Formula	Space group	System	experimental value	Functional	Result
ScNbAs2	P63/mmc	no spin	-	r2SCAN meta-GGA	rigidity modulus 72 GPa; Young's modulus 180 GPa
Ca1 H2 Hf1 O4	No. 18	-	-	r2SCAN+rVV10	magnetic moment per atom 0.00 μ_B/atom
Fe1 O4 Sb2	No. 135	-	density 5.53 g/cm³ (schafarzikite, single crystal)	r2SCAN+U	D_calc 5.39 g/cm3; decomposition energy ΔEd (compound minus competing phases) -15 meV/atom
Be1 C1 O3	No. 28	-	-	DD-r2SCANH	theoretical band gap 10.77 eV
As2 Au2 Rb2 Zn1	No. 12	-	-	r2SCAN meta-GGA	ΔEf -0.50 eV/atom
H1 Li1 O1	No. 40	-	-	HSE06 hybrid DFT	theoretical band gap 6.61 eV
Ca3 La1 Sb1 Te3	No. 51	-	-	HSE06 hybrid DFT	theoretical min. direct gap 0.76 eV
Bi2Th3O8I2	R-3m	-	-	r2SCAN+rVV10	volume per atom 18.7 A^3/atom
F3 K1 Li2	No. 71	-	-	r2SCAN meta-GGA	volume per atom 11.4 A^3/atom
ScFe2Co2B4	P42mc	-	-	DFT (PBE)	volume per atom 9.3 A^3/atom
B2 O6 Ta1 Tl1	No. 40	-	-	r2SCAN meta-GGA	D_calc 5.96 g/cm3; decomposition energy ΔEd (compound minus competing phases) 7 meV/atom; cohesion energy 6.49 eV/atom
B4 Re1	No. 194	-	-	r2SCAN meta-GGA	bulk modulus K 323 GPa